Simulation summary

crystal & functional & result \\
\hline
NV⁻ in 3C-SiC with back Sn at (−2, −2, −2)% strain & VASP (PBE) & D_ZFS 1711 MHz; rhombic ZFS parameter 32.2 MHz; isotropic hyperfine coupling of ¹³C at C1 79.3 MHz; anisotropic component b of the hyperfine interaction with ¹³C at C1 20.4 MHz \\
NV⁻ in diamond with side Ge+Ge at (−2, +2, +2)% strain & our DFT code (PBE, 216 sites) & D_ZFS 2623 MHz; anisotropic component b of the hyperfine interaction with ¹³C at C1 24.0 MHz \\